Formula  Space group  System  Method  Remark  Result
Sn$_{2}$PbZnP$_{3}$Sb  P1  +1% biaxial strain in the (100) plane  mBJ  -  calculated smallest direct gap 1.077 eV
GaPd$_{3}$Ba$_{2}$  Pmm2  -  r²SCAN+SOC  -  average volume per atom 26.4 Å3/atom
BaSr2CaSeS3  Pm  -  DFT-r2SCAN  -  mean high-frequency relative permittivity 4.514; directionally averaged long-wavelength refractive index 2.125
TiTeHI  R3m  -  r²SCAN+D3(BJ)  without LO-TO splitting  highest phonon wavenumber at q = 0 (without LO–TO splitting) 867 1/cm